[AM05] Sr₂Pt₄Si₃ (C2), Pt_Si⁰ (4-fold site), 36-atom simulation cell, with respect to the elemental phases (remark: doubtful: it includes the strain energy of another functional's geometry): formation energy = 1.74 eV
[DFT-r2SCAN] MgCd₃Hg₄Te₈ (Pmm2), Hg_Cd⁰ (site 1 of 3), 32-atom simulation cell, with respect to the elemental phases: formation energy = 0.76 eV
[DFT-PBEsol] BaMnS2O8 (R-3), neutral O vacancy (4-fold site), 36-atom cell, from the pure elements: formation energy = 2.99 eV
[PET-MAD-S 1.6 (machine-learned potential)] CaIn₂Ga₂ (I4/mmm), V_In⁰, 25-atom simulation cell, with respect to the elemental phases: formation energy = 0.40 eV
[DFT-r2SCAN] HfTa₃C₄ (Cmmm), V_Ta⁰ (site 2 of 2), 32-atom simulation cell, with respect to the elemental phases: formation energy = 4.97 eV
[PET-MAD-S 1.6 (machine-learned potential)] CaLa4Se5 (I4/m), neutral Ca-on-La antisite, 30-atom cell, from the pure elements: formation energy = 0.10 eV
[DFT-PBEsol] CdZn₅SSe₅ (P3m1), V_Se⁰ (site 5 of 5), 36-atom simulation cell, with respect to the elemental phases: formation energy = 3.29 eV
[r2SCAN+SOC] LaCuAuGe₂ (I4̄m2), V_Cu⁰, 25-atom simulation cell, with respect to the elemental phases (remark: doubtful: it includes the strain energy of another functional's geometry): formation energy = 0.49 eV
[DFT-r2SCAN] InSn₃Te₄ (P4/mmm), V_In⁰, 32-atom simulation cell, with respect to the elemental phases: formation energy = 0.40 eV
[DFT-HSE06] YRhGa (Pnma), Ga_Rh⁰, 24-atom simulation cell, with respect to the elemental phases (remark: doubtful: it includes the strain energy of another functional's geometry): formation energy = 0.89 eV
[DFT-HSE06] Hf₂Au₈Zn (C2/m), Au_Hf⁰, 33-atom simulation cell, with respect to the elemental phases (remark: doubtful: it includes the strain energy of another functional's geometry): formation energy = 2.12 eV
[DFT-r2SCAN] Mn₆ZnGeN₂ (P4/mmm), Zn_Ge⁰, 40-atom simulation cell, with respect to the elemental phases: formation energy = -0.52 eV
[PET-OMat-S (machine-learned potential)] TaW3S5Se3 (Cm), neutral S-on-Se antisite (site 1 of 3), 24-atom cell, from the pure elements (remark: doubtful: it includes the strain energy of another functional's geometry): formation energy = -0.42 eV
[DFT-r2SCAN] Sr₂OsH₆ (Fm3̄m), Osᵢ⁰, 72-atom simulation cell, with respect to the elemental phases: formation energy = 4.39 eV
[SCAN+rVV10] Sr₃Mg₂Au₄Ga₂ (P3̄m1), V_Sr⁰ (next to 6 Au and 6 Ga), 44-atom simulation cell, with respect to the elemental phases (remark: doubtful: it includes the strain energy of another functional's geometry): formation energy = 3.60 eV
[DFT-PBEsol] Al₇P₂As₅ (Cm), V_As⁰ (site 3 of 5), 42-atom simulation cell, with respect to the elemental phases: formation energy = 3.82 eV